DFT results

Compound & Symmetry & Case & Method & Areal ballistic conductance for transport normal to the (001) plane [×10¹⁵ S/m²] & Areal ballistic conductance for transport normal to the (100) plane [×10¹⁵ S/m²] & Areal ballistic conductance for transport normal to the (110) plane [×10¹⁵ S/m²] & Areal ballistic conductance for transport normal to the (101) plane [×10¹⁵ S/m²] & Areal ballistic conductance for transport normal to the (111) plane [×10¹⁵ S/m²] \\
\hline
tetragonal Pb3 Sr2 & P4/mbm, #127 & r2SCAN-relaxed structure & r2SCAN + SOC & 0.216 & 0.260 & 0.243 & 0.266 & 0.270 \\